Simulation summary

[HISS] tetragonal Y3Ni2Au in No. 123: calculated band-gap energy = 0.00 eV
[HSE] cubic ZrCoNiZn in No. 216, uniaxial strain ∥ [111]: +0.5%: calculated band-gap energy = 0.00 eV